DFT results

| formula | space group | system | theory | remark | result |
|---|---|---|---|---|---|
| monoclinic HfO2 | - | nearest-neighbor Cu_i–N_O pair, charge -1, spin 1/2, on the O site with 4 Hf at a mean 2.20 Å, about C1 symmetry, nucleus: O with 4 Hf at 2.11 to 2.29 Å, 2.87 Å from the atom with the most spin | DFT-HSE06 | this charge is never the stable one | PAW-sphere p spin population of the atom 0.032 electrons |
| pristine Mo(110) | - | ordered monolayer of the sulfonic acid C6H6O3S (R-SO3H → RSO3* + ½ H2, R = phenyl), 3.58 molecules per nm², 1 per cell | r2SCAN+rVV10 on rev-vdW-DF2 geometries | this kind of calculation missed its lab check; such changes were mostly too negative | ΔΦ -2.92 eV |
| gas-phase silylation TaH3Cp2 + SiH4 → TaH2(SiH3)Cp2 + H2 | - | - | r2SCAN-D4//ωB97X-D3(BJ) | not checked against measurements | heat of reaction ΔH at 298 K -26.6 kJ mol⁻¹ |
| otherwise uncovered germanium (001) surface with 2×1 periodicity | - | reaction SnH2* → SnH* + H* (decomposition of an adsorbed fragment; the group's H moves to a surface Ge atom that is two bonds from its site) bridging the two atoms of one dimer (Ge and Ge), 2.56 nm² cell | HSE06-D3(BJ)//r2SCAN+rVV10 | r2SCAN+rVV10 missed its lab check on barriers | forward reaction barrier, Ea,fwd 0.54 eV; energy barrier of the reverse step 1.56 eV |
| Nb | Im-3m, no. 229 | H-O interstitial pair, 108-site supercell, 2.59 Å apart, sharing 2 host neighbours, H beside 4 Nb, O beside 6 Nb | DFT-r2SCAN | not checked against measurements | pair binding energy (positive when binding is favorable) -0.063 eV |
| zinc-blende ZnTe | - | Ge_Te, charge -2, no free-carrier scattering, 1e20 defects/cm³ | HSE06 (partly with r2SCAN force constants) + T-matrix and Boltzmann transport | the same calculation in r2SCAN missed its lab check on dopants that give free carriers; the change in the bonds probably reaches beyond the atoms calculated | κ_lat at 300 K with the defects modeled as pure mass disorder 16.7 W/(m·K) |
| SiO2-covered Si(110) capped with HfO2 | - | Si dangling bond (backed by three Si, a centre of the Pb family) with added F near the interface, 0.6 Å into the Si from interface 4, the lower (110) face of Si against SiO2 | DFT-r2SCAN | one site in one model; shallow levels aren't counted; a lower structure may be missing | charge state of lowest formation energy over the whole Si band gap 0.00 e |
| amorphous InGaZnO_x (In/Ga/Zn molar ratio 2/1/1) | - | O atom (bonded to 1 In, 1 Ga and 1 Zn; 3.99 Å from the defect) at an O vacancy with one H 2.3 Å away (charge -1; as H on metal; the missing O was bonded to 1 In and 2 Ga; the metals nearest to the vacant site are Ga at 1.7 Å, In at 1.7 Å, Ga at 2.2 Å, Zn at 3.2 Å and In at 3.2 Å) | LAK on r2SCAN geometries | such values missed their lab check; a learned potential made the glass; it may ionize in a larger cell; metals trap two of the electrons, and in HSE06 such forms are almost never as stable as charge +1 | electric quadrupole coupling constant C_Q of the O-17 nucleus 4.60 MHz |
| MgZnO2 | Pmc21, no. 26 | C_Mg, an ordered alloy, in the growth that favours it most, with chemical potentials relative to the elements of 0 eV for C and -3.4 eV for Mg | r2SCAN with HSE06 band edges | the host itself is unstable; the chemical potentials are unsure; not checked against measurements | E_form at the VBM (q = +2) -1.97 eV; E_form at the VBM (q = 0) 4.62 eV; formation energy (EF = Eg/2) 1.89 eV |
| RhAl | Pm-3m, no. 221 | vacancy-mediated Cr diffusion, on Al's site, paired with a vacancy of Al | DFT-r2SCAN | - | Bader charge on Cr at the saddle point 0.89 e; μ(Cr) at the transition state 3.30 Bohr magnetons; relaxation volume at the saddle point 2.9 Å^3; minimum Cr-Rh distance at the transition state 2.37 Å |
| A-La2O3 | - | nearest-neighbor Si_La–N_O pair, charge +1, spin 1/2, on the O site with 6 La at a mean 2.73 Å, about Cs symmetry, nucleus: La with 6 O at 2.39 to 2.73 Å and 1 N at 2.41 Å, 2.41 Å from the atom with the most spin | DFT-HSE06 | this charge is never the stable one | integrated spin magnetization in the atom's Voronoi volume 0.059 electrons; PAW-sphere s spin population of the atom 0.007 electrons; PAW-sphere p spin population of the atom 0.025 electrons; d-orbital spin population in the atom's PAW sphere 0.020 electrons; f-electron spin density integrated over the atomic PAW sphere 0.011 electrons |
| extra yttrium atom in fluorosilicate glass (SiOF) with F content of 7% | - | charge +2, mean over cells' lowest sites | DFT-r2SCAN | the glass is a bond-switching model | net atomic charge of Y from Bader analysis 1.76 e; total spin magnetic moment 1 Bohr magnetons |